Calculated properties

According to r²SCAN, Cl<sub>O</sub> (site 2 of 2) in a sheet of CoSb<sub>2</sub>O<sub>3</sub>Br<sub>2</sub> (1 out of 12) (remark: not the ground state; doubtful) has a workfunction of 4.0 eV.
According to GGA-PBEsol, the (101) surface plane of Y<sub>5</sub>Ru<sub>4</sub>Ni [#123] (13.2-Å-thick slab) has a workfunction of 3.3 eV.
According to GGA-PBEsol, a (110) film of Sc2ZnGa (about 9 Å thick, with Au for the outermost Ga) has a workfunction of 3.8 eV.
According to GGA-PBEsol, the (0001) surface plane of RhCu<sub>2</sub> [#164] (12.5-Å-thick slab) has a workfunction of 5.1 eV.
At the HSE level, the (10-10) surface plane of RhPd<sub>2</sub>In<sub>6</sub> [#164] (7.8-Å-thick slab) shows a workfunction of 4.1 eV.
At the HSE level, the (11-20) surface plane of Ru<sub>3</sub>Pt<sub>2</sub>Ni [#156] (6.8-Å-thick slab) shows a workfunction of 4.8 eV.
According to rev-vdW-DF2, the (010) surface plane of ZrMnGe [#62] (7.4-Å-thick slab) has a workfunction of 4.2 eV.
At the GGA-PBEsol level, the (11-20) surface of PdAuNiSn2 [P3m1] (4.4 Å film) shows a workfunction of 4.7 eV.